DFT results

Within rVV10, scacchite (manganese dichloride) is found to have a computed minimum direct band gap of 1.94 eV.